{"formula": "amorphous InGaZnO4 of low density (4.75 g/cm³)", "case": "11 non-hydroxyl O atoms (those within 4 Å of the defect) at interstitial H (charge +1; as a hydroxyl; nearest metals In at 2.5 Å, In at 2.6 Å, In at 2.7 Å, Zn at 2.9 Å and Ga at 3.2 Å)", "xc": "DFT-r2SCAN", "remark": "not checked against measurements; a learned potential made the glass; without the cell's charged background, about 0.2 eV higher per unit of positive charge", "mean initial-state ΔEB(O 1s) relative to the same atoms with no defect [eV]": 0.18}